{"compound": "zinc-blende GaAs", "space_group": "F-43m", "system": "Be on Ga's site next to interstitial Li, charge 0", "method": "DFT (r2SCAN)", "remark": "such values missed their lab check, which had only other elements; one k-point can split like atoms by about 0.3 eV", "ΔE_B(Ga 2p) relative to the perfect crystal (initial state, mean of 3 atoms 3.2 Å from the defect centre) [eV]": 0.16, "ΔE_B(Ga 2p) w.r.t. perfect bulk (initial-state approx., 1 atom, 4.1 Å from defect center) [eV]": -0.01, "ΔE_B(Ga 2p) relative to the perfect crystal (initial state, mean of 3 atoms 4.9 Å from the defect centre) [eV]": -0.07}